{"formula": "orthorhombic Zr3Sr4O10", "sg": "Pbca, No. 61", "xc": "DFT-HSE06", "calculated least direct gap [eV]": 5.37, "calculated band gap with spin-orbit coupling [eV]": 5.31}
{"formula": "rhombohedral GaCdSbTe", "sg": "R3m, No. 160", "xc": "DFT-HSE06", "calculated least direct gap [eV]": 0.60}
{"formula": "tetragonal LiKSe", "sg": "P4/nmm, No. 129", "xc": "DFT-HSE06", "calculated least direct gap [eV]": 3.56}
{"formula": "rhombohedral GeSb2Te4 (GST124)", "sg": "R3m, No. 160", "xc": "DFT-HSE06", "calculated least direct gap [eV]": 0.21, "calculated band gap with spin-orbit coupling [eV]": 0.00}